| crystal | symmetry | system | theory | result |
|---|---|---|---|---|
| SrNiSb | #12 | 121Sb Mössbauer resonance | r2SCAN+rVV10 | Sb isomer shift δ (vs. InSb) 1.44 mm/s; eQV_zz(Sb) -3.17 mm/s; principal component of the electric field gradient at the antimony site 7.23 ×10²¹ V/m²; Sb-site field-gradient asymmetry parameter 0.03 |
| Sr₂Ti₂Sb₂OF₂ | #139 | 121Sb Mössbauer resonance | r2SCAN | Sb isomer shift δ (vs. InSb) 1.19 mm/s; eQV_zz(Sb) 3.06 mm/s; principal component of the electric field gradient at the antimony site -6.99 ×10²¹ V/m²; Sb-site field-gradient asymmetry parameter 0.38 |
| BiInSbO6 | P42nm | 121Sb Mössbauer spectrum | r2SCAN | Sb isomer shift δ (vs. InSb) 7.54 mm/s; eQV_zz(Sb) -2.27 mm/s; principal component of the electric field gradient at the antimony site 5.18 ×10²¹ V/m²; Sb-site field-gradient asymmetry parameter 0.68 |
| NbSbO4 | Pnna | 121Sb Mössbauer spectrum | r2SCAN | Sb isomer shift δ (vs. InSb) -5.43 mm/s; eQV_zz(Sb) 14.82 mm/s; principal component of the electric field gradient at the antimony site -33.8 ×10²¹ V/m²; Sb-site field-gradient asymmetry parameter 0.39 |
| Sb₃NS₃ | #176 | 121Sb Mössbauer resonance | r2SCAN+rVV10 | Sb isomer shift δ (vs. InSb) -5.34 mm/s; eQV_zz(Sb) 13.15 mm/s; principal component of the electric field gradient at the antimony site -30.0 ×10²¹ V/m²; Sb-site field-gradient asymmetry parameter 0.16 |
| BaSn4Sb2 | R-3m | 121Sb Mössbauer spectrum | r2SCAN+rVV10 | Sb isomer shift δ (vs. InSb) -0.71 mm/s; eQV_zz(Sb) 0.27 mm/s; principal component of the electric field gradient at the antimony site -0.62 ×10²¹ V/m²; Sb-site field-gradient asymmetry parameter 0.00 |
| Ni₆SbTe₂ | #107 | 121Sb Mössbauer resonance | r2SCAN | Sb isomer shift δ (vs. InSb) 3.46 mm/s; eQV_zz(Sb) 1.03 mm/s; principal component of the electric field gradient at the antimony site -2.34 ×10²¹ V/m²; Sb-site field-gradient asymmetry parameter 0.00 |
| Y4C2SbS | P-6m2 | 121Sb Mössbauer spectrum | r2SCAN | Sb isomer shift δ (vs. InSb) -0.43 mm/s; eQV_zz(Sb) 14.81 mm/s; principal component of the electric field gradient at the antimony site -33.8 ×10²¹ V/m²; Sb-site field-gradient asymmetry parameter 0.00 |
| BaGaSbO₅ | #15 | 121Sb Mössbauer resonance | r2SCAN | Sb isomer shift δ (vs. InSb) 8.52 mm/s; eQV_zz(Sb) -2.51 mm/s; principal component of the electric field gradient at the antimony site 5.73 ×10²¹ V/m²; Sb-site field-gradient asymmetry parameter 0.30 |
| Sc₂SbTe | #123 | 121Sb Mössbauer resonance | r2SCAN+rVV10 | Sb isomer shift δ (vs. InSb) 1.55 mm/s |
| Y6SbP2Se3 | C2/m | 121Sb Mössbauer spectrum | r2SCAN | Sb isomer shift δ (vs. InSb) 1.65 mm/s; eQV_zz(Sb) -0.62 mm/s; principal component of the electric field gradient at the antimony site 1.42 ×10²¹ V/m²; Sb-site field-gradient asymmetry parameter 0.72 |
| La₄BiSbTe₂ | #10 | 121Sb Mössbauer resonance | r2SCAN+rVV10 | Sb isomer shift δ (vs. InSb) 1.21 mm/s; eQV_zz(Sb) -0.64 mm/s; principal component of the electric field gradient at the antimony site 1.47 ×10²¹ V/m²; Sb-site field-gradient asymmetry parameter 0.01 |